DFT results

rhombohedral CoIrNi₂Si₈ (No. 166) was studied in DFT-PBEsol (remark: doubtful: the cell and its end members may not have kept one structure), where its mixing energy relative to CoNiSi₄ and IrNiSi₄ in the R-3m structure equals 8.333 meV per atom.